First-principles data

## the reaction HfCp2(NH)Cl* → Hf(HCl)Cp2N* on Hf/N-terminated HfN(100)
harmonic transition-state theory on optB88-vdW//rev-vdW-DF2 results
remark: the same calculation in rev-vdW-DF2 missed its lab check on barriers; the barrier may be far too high, as the path may not begin at the reactant's lowest pose; the path's real top is probably higher; probably too high; only an estimate, as no saddle converged; a reactant or product has no intact minimum
log10 of the forward rate constant in s⁻¹ at 200 °C: -24.1
log10 of the forward rate constant in s⁻¹ at 300 °C: -17.2
log10 of the forward rate constant in s⁻¹ at 400 °C: -12.3

## CH$_3$CH(CH$_3$)OH* → CH$_3$CH(CH$_2$)OH* + H* on Cp-precovered Ru(0001) (1.9 Cp/nm²), 1.59 nm² cell
harmonic transition-state theory on r2SCAN+rVV10//rev-vdW-DF2 results
remark: the same calculation in rev-vdW-DF2 missed its lab check on clean surfaces' barriers; may be too fast, as any rise to the separated fragments isn't counted
log10 of the forward rate constant in s⁻¹ at 200 °C: 6.6
log10 of the forward rate constant in s⁻¹ at 300 °C: 7.6
log10 of the forward rate constant in s⁻¹ at 400 °C: 8.3

## CH$_4$* → CH$_3$* + H* on Al-terminated Al$_3$Ti(110) with 8.6 CH$_3$ nm⁻² preadsorbed, 1.4 nm² cell
harmonic transition-state theory on optB88-vdW//rev-vdW-DF2 results
remark: the same calculation in rev-vdW-DF2 missed its lab check on clean surfaces' barriers; the surface itself rearranges; the layer rearranges into a lower form than its reference; an adsorbed state may be short-lived; the layer has a lower arrangement that the search missed; counts from the reactant's rearranged layer; the top may be too high, as its layer is in a higher form than the reactant's; the layer is metastable
log10 of the forward rate constant in s⁻¹ at 200 °C: -19.5
log10 of the forward rate constant in s⁻¹ at 300 °C: -14.4
log10 of the forward rate constant in s⁻¹ at 400 °C: -10.8

## reaction Ni(tmeda)Cl2* + H* → Ni(tmeda)Cl* + HCl* on Ni/Si-terminated NiSi(111) precovered with 2.6 H per nm², 1.54 nm² cell, tmeda: tetramethylethylenediamine
harmonic transition-state theory on RPBE//rev-vdW-DF2 results
remark: an adsorbed state may be short-lived; the layer rearranges into a higher form than its reference, and a lower one may exist; may be too fast, as any rise to the separated fragments isn't counted
log10 of the site-normalized forward rate constant in s⁻¹ at unit coverages, 200 °C: 2.8
log10 of the site-normalized forward rate constant in s⁻¹ at unit coverages, 300 °C: 4.6
log10 of the site-normalized forward rate constant in s⁻¹ at unit coverages, 400 °C: 5.9

## surface step cyclo-CCCH$_2$CHCHCHCHCH* → cyclo-CCCH$_2$CCHCHCHCH* + H* on θ-CuAl$_2$(101) (Al/Cu termination)
harmonic transition-state theory on RPBE//rev-vdW-DF2 results
log10 of the forward rate constant in s⁻¹ at 200 °C: -3.2
log10 of the forward rate constant in s⁻¹ at 300 °C: -0.3
log10 of the forward rate constant in s⁻¹ at 400 °C: 1.8
log10 of the reverse rate constant in s⁻¹ at 300 °C, per site at unit coverages: 5.9

## surface reaction CH$_2$CHCH(CH$_2$)O(ads) + O(ads) → CH$_2$CCH(CH$_2$)O(ads) + OH(ads) on Rh(100)
harmonic transition-state theory on optB88-vdW//rev-vdW-DF2 results
remark: the same calculation in rev-vdW-DF2 missed its lab check on barriers
log10 of the site-normalized forward rate constant in s⁻¹ at unit coverages, 200 °C: 0.2
log10 of the site-normalized forward rate constant in s⁻¹ at unit coverages, 300 °C: 2.4
log10 of the site-normalized forward rate constant in s⁻¹ at unit coverages, 400 °C: 3.9
log10 of the reverse rate constant in s⁻¹ at 300 °C, per site at unit coverages: 4.2

## step CH$_3$CH(CH$_3$)OH* → CH$_3$C(CH$_3$)OH* + H* on hfac-precovered Ir(111) (1.9 hfac/nm²), 1.61 nm² cell, hfac: hexafluoroacetylacetonate
harmonic transition-state theory on r2SCAN+rVV10//rev-vdW-DF2 results
remark: the same calculation in rev-vdW-DF2 missed its lab check on clean surfaces' barriers; the barrier may be too low, as DFT didn't follow the whole path; may be too fast, as any rise to the separated fragments isn't counted
log10 of the forward rate constant in s⁻¹ at 200 °C: 7.1
log10 of the forward rate constant in s⁻¹ at 300 °C: 8.3
log10 of the forward rate constant in s⁻¹ at 400 °C: 9.1

## the reaction Mo(CH2CHCH2)Cp(CO)2* → Mo(CH2CHCH)Cp(CO)2* + H* on Mo(110) precovered with 11.4 O per nm², 1.75 nm² cell
harmonic transition-state theory on optB88-vdW//rev-vdW-DF2 results
remark: the same calculation in rev-vdW-DF2 missed its lab check on clean surfaces' barriers; the layer rearranges into a higher form than its reference, and a lower one may exist; the layer has a lower arrangement that the search missed; may be too fast, as any rise to the separated fragments isn't counted
log10 of the forward rate constant in s⁻¹ at 200 °C: 9.9
log10 of the forward rate constant in s⁻¹ at 300 °C: 10.4
log10 of the forward rate constant in s⁻¹ at 400 °C: 10.8

## reaction Si3H8* → SiH3SiH2SiH2* + H* on Si-terminated PtSi(011) (axes b < a < c) precovered with 4.4 PF3 per nm², 1.58 nm² cell
harmonic transition-state theory on RPBE//rev-vdW-DF2 results
remark: the layer has a lower arrangement that the search missed; the search may have missed a lower arrangement of the layer; the saddle is mainly another motion than the bond's breaking; the reactant is unbound in this method, so this means little
log10 of the forward rate constant in s⁻¹ at 200 °C: 2.1
log10 of the forward rate constant in s⁻¹ at 300 °C: 3.6
log10 of the forward rate constant in s⁻¹ at 400 °C: 4.7

## elementary step SiCl$_2$* + * → SiCl* + Cl* on Mo$_5$Si$_3$(110) with Si termination
harmonic transition-state theory on optB88-vdW//rev-vdW-DF2 results
remark: the same calculation in rev-vdW-DF2 missed its lab check on barriers
log10 of the forward rate constant in s⁻¹ at 200 °C: 4.1
log10 of the forward rate constant in s⁻¹ at 300 °C: 5.6
log10 of the forward rate constant in s⁻¹ at 400 °C: 6.6
log10 of the reverse rate constant in s⁻¹ at 300 °C, per site at unit coverages: 3.2
log10 of the probability of reaction per surface impingement from the gas at 300 °C: 0.0

## reaction OH* → H* + O* on Ru/Si-terminated CsCl-type RuSi(110) precovered with 12.3 Si per nm², 0.97 nm² cell
harmonic transition-state theory on RPBE//rev-vdW-DF2 results
log10 of the forward rate constant in s⁻¹ at 200 °C: 6.3
log10 of the forward rate constant in s⁻¹ at 300 °C: 7.4
log10 of the forward rate constant in s⁻¹ at 400 °C: 8.2
log10 of the reverse rate constant in s⁻¹ at 300 °C, per site at unit coverages: -2.8

## the reaction PH* → H* + P* on Al-terminated Ni2Al3(10-11)
harmonic transition-state theory on rev-vdW-DF2 results
remark: this method missed its lab check on barriers
log10 of the forward rate constant in s⁻¹ at 200 °C: 10.3
log10 of the forward rate constant in s⁻¹ at 300 °C: 10.7
log10 of the forward rate constant in s⁻¹ at 400 °C: 11.0
log10 of the reverse rate constant in s⁻¹ at 300 °C, per site at unit coverages: 1.5

## the reaction AlH3(N(CH3)3)* → AlH2(N(CH3)3)* + H* on Al-terminated Al3Ta(110) precovered with 8.6 CH3O per nm², 1.4 nm² cell
harmonic transition-state theory on rev-vdW-DF2 results
remark: this method missed its lab check on clean surfaces' barriers; an adsorbed state may be short-lived; it may split as it lands; the layer has a lower arrangement that the search missed; the surface itself rearranges; the layer rearranges into a higher form than its reference, and a lower one may exist; only an estimate, as no saddle converged; may be too fast, as any rise to the separated fragments isn't counted
log10 of the forward rate constant in s⁻¹ at 200 °C: 4.2
log10 of the forward rate constant in s⁻¹ at 300 °C: 5.2
log10 of the forward rate constant in s⁻¹ at 400 °C: 5.9

## the reaction Al(acac)* → Al* + acac* on Al/Cu-terminated η2-CuAl(001) (axes b < c < a), acac: acetylacetonate
harmonic transition-state theory on optB88-vdW//rev-vdW-DF2 results
remark: the same calculation in rev-vdW-DF2 missed its lab check on barriers; DFT didn't follow the whole path
log10 of the forward rate constant in s⁻¹ at 200 °C: 1.0
log10 of the forward rate constant in s⁻¹ at 300 °C: 3.4
log10 of the forward rate constant in s⁻¹ at 400 °C: 5.1
log10 of the reverse rate constant in s⁻¹ at 300 °C, per site at unit coverages: 5.9

## transfer of one H atom from adsorbed Cp to the Al-terminated NiAl(100) surface to leave adsorbed cyclo[CCHCHCHCH]
harmonic transition-state theory on RPBE//rev-vdW-DF2 results
remark: a much lower path may exist
log10 of the forward rate constant in s⁻¹ at 200 °C: -3.2
log10 of the forward rate constant in s⁻¹ at 300 °C: -0.4
log10 of the forward rate constant in s⁻¹ at 400 °C: 1.7
log10 of the reverse rate constant in s⁻¹ at 300 °C, per site at unit coverages: 0.1

## splitting of adsorbed SiIN(C(CH$_3$)(NCH$_3$))(CH$_3$) into surface-bound SiI and N,N'-dimethylacetamidinate fragments on the CoSi$_2$(110) face terminated by both cobalt and silicon, Me-amd: N,N'-dimethylacetamidinate
harmonic transition-state theory on r2SCAN+rVV10//rev-vdW-DF2 results
remark: the same calculation in rev-vdW-DF2 missed its lab check on barriers
log10 of the forward rate constant in s⁻¹ at 200 °C: 10.2
log10 of the forward rate constant in s⁻¹ at 300 °C: 10.7
log10 of the forward rate constant in s⁻¹ at 400 °C: 11.1
log10 of the reverse rate constant in s⁻¹ at 300 °C, per site at unit coverages: 3.0

## elementary step OOH* + * → O$_2$* + H* on Pt(111)
harmonic transition-state theory on r2SCAN+rVV10//rev-vdW-DF2 results
remark: the same calculation in rev-vdW-DF2 missed its lab check on barriers
log10 of the forward rate constant in s⁻¹ at 200 °C: 7.9
log10 of the forward rate constant in s⁻¹ at 300 °C: 8.6
log10 of the forward rate constant in s⁻¹ at 400 °C: 9.2
log10 of the reverse rate constant in s⁻¹ at 300 °C, per site at unit coverages: 6.6

## reaction ZrCpCl3* + SiI3* → ZrCpCl2* + SiClI3* on Si-terminated ZrSi2(021) (axes c < a < b)
harmonic transition-state theory on RPBE//rev-vdW-DF2 results
remark: the saddle has no imaginary mode on a rigid slab; close to its periodic image, so may depend on the cell's size; a lower path, on which other bonds change too, may exist
log10 of the site-normalized forward rate constant in s⁻¹ at unit coverages, 200 °C: -2.1
log10 of the site-normalized forward rate constant in s⁻¹ at unit coverages, 300 °C: 0.4
log10 of the site-normalized forward rate constant in s⁻¹ at unit coverages, 400 °C: 2.0
log10 of the reverse rate constant in s⁻¹ at 300 °C, per site at unit coverages: 6.1

## surface reaction cyclo[CH(SiH$_2$)CHCHCHCH](ads) → Cp(ads) + SiH$_2$(ads) on Si-terminated HfSi(210) (b < c < a setting)
harmonic transition-state theory on rev-vdW-DF2 results
remark: this method missed its lab check on barriers
log10 of the forward rate constant in s⁻¹ at 200 °C: 9.8
log10 of the forward rate constant in s⁻¹ at 300 °C: 10.5
log10 of the forward rate constant in s⁻¹ at 400 °C: 11.1
log10 of the reverse rate constant in s⁻¹ at 300 °C, per site at unit coverages: 3.8

## Si$_3$H$_8$* dissociation to SiH$_3$SiH$_2$* and SiH$_3$* on the Si-terminated Mo$_3$Si(110) surface at a precoverage of 5.9 I nm⁻², 1.35 nm² cell
harmonic transition-state theory on optB88-vdW//rev-vdW-DF2 results
remark: the same calculation in rev-vdW-DF2 missed its lab check on clean surfaces' barriers; it may split as it lands; the layer rearranges into a higher form than its reference, and a lower one may exist; no saddle, and the path may rise further
log10 of the forward rate constant in s⁻¹ at 200 °C: -8.7
log10 of the forward rate constant in s⁻¹ at 300 °C: -5.5
log10 of the forward rate constant in s⁻¹ at 400 °C: -3.3

## reaction Ti(N(CH3)2)3(Cp)* → Ti(CH3NCH2)(N(CH3)2)2(Cp)* + H* on Si-terminated C49-TiSi2(021) (axes a < c < b)
harmonic transition-state theory on optB88-vdW//rev-vdW-DF2 results
remark: the same calculation in rev-vdW-DF2 missed its lab check on barriers
log10 of the forward rate constant in s⁻¹ at 200 °C: 6.7
log10 of the forward rate constant in s⁻¹ at 300 °C: 8.1
log10 of the forward rate constant in s⁻¹ at 400 °C: 9.1
log10 of the reverse rate constant in s⁻¹ at 300 °C, per site at unit coverages: 5.8
log10 of the probability of reaction per surface impingement from the gas at 300 °C: -1.6

## elementary step SiH$_3$N(CH$_3$)$_2$* → SiH$_2$N(CH$_3$)$_2$* + H* on the Si termination of NbSi$_2$(10-12) at 16.3 nm⁻² F precoverage, 1.53 nm² cell
harmonic transition-state theory on rev-vdW-DF2 results
remark: this method missed its lab check on clean surfaces' barriers; the surface itself rearranges; it may split as it lands; the layer has a lower arrangement that the search missed; the layer rearranges into a higher form than its reference, and a lower one may exist; may include a further rebuilding of the surface; may be too fast, as any rise to the separated fragments isn't counted
log10 of the forward rate constant in s⁻¹ at 200 °C: 2.2
log10 of the forward rate constant in s⁻¹ at 300 °C: 3.9
log10 of the forward rate constant in s⁻¹ at 400 °C: 5.1

## reaction Mo(C6H6)2* → Mo(cyclo[CCHCHCHCHCH])(C6H6)* + H* on Si-terminated tetragonal MoSi2(112) precovered with 4.8 H per nm², 1.65 nm² cell
harmonic transition-state theory on RPBE//rev-vdW-DF2 results
remark: the surface itself rearranges; may be too fast, as any rise to the separated fragments isn't counted
log10 of the forward rate constant in s⁻¹ at 200 °C: -6.5
log10 of the forward rate constant in s⁻¹ at 300 °C: -3.3
log10 of the forward rate constant in s⁻¹ at 400 °C: -1.0

## ZrCpCl3_ads + AlH$_2$_ads → ZrCpCl2_ads + AlH$_2$Cl_ads on Al-terminated D0_23-ZrAl$_3$(110)
harmonic transition-state theory on rev-vdW-DF2 results
remark: this method missed its lab check on barriers; the barrier may be too low, as DFT didn't follow the whole path
log10 of the site-normalized forward rate constant in s⁻¹ at unit coverages, 200 °C: 9.1
log10 of the site-normalized forward rate constant in s⁻¹ at unit coverages, 300 °C: 9.7
log10 of the site-normalized forward rate constant in s⁻¹ at unit coverages, 400 °C: 10.1
log10 of the reverse rate constant in s⁻¹ at 300 °C, per site at unit coverages: 4.2

## reaction Ti(N(CH3)2)2Cl2* → Ti(N(CH3)2)Cl2* + N(CH3)2* on Al-terminated γ-TiAl(110) precovered with 6.6 H per nm², 1.37 nm² cell
harmonic transition-state theory on optB88-vdW//rev-vdW-DF2 results
remark: the same calculation in rev-vdW-DF2 missed its lab check on clean surfaces' barriers; the layer rearranges into a lower form than its reference; counts from the reactant's rearranged layer; may be too fast, as any rise to the separated fragments isn't counted
log10 of the forward rate constant in s⁻¹ at 200 °C: 5.3
log10 of the forward rate constant in s⁻¹ at 300 °C: 6.8
log10 of the forward rate constant in s⁻¹ at 400 °C: 7.8

## the reaction AlH(CH3)2F* + RuF4* → Ru(CH3)F4* + AlH(CH3)F* on Al/Ru-terminated RuAl(110)
harmonic transition-state theory on RPBE//rev-vdW-DF2 results
remark: only an estimate, as no saddle converged
log10 of the site-normalized forward rate constant in s⁻¹ at unit coverages, 200 °C: 0.0
log10 of the site-normalized forward rate constant in s⁻¹ at unit coverages, 300 °C: 2.2
log10 of the site-normalized forward rate constant in s⁻¹ at unit coverages, 400 °C: 3.8
log10 of the reverse rate constant in s⁻¹ at 300 °C, per site at unit coverages: -2.7